Crystal, Space group, Functional, Remark, Result
SnMo, "P2_13, no. 198", LDA+SOC, -, electronic DOS in a window of about ±0.2 eV centered on the Fermi energy 0.986 states/eV per atom
Ga2TeSe, "P4/mmm, no. 123", DFT-LDA, doubtful, electronic DOS in a window of about ±0.2 eV centered on the Fermi energy 0.453 states/eV per atom; average electron speed at the Fermi level 7.730 10⁵ m/s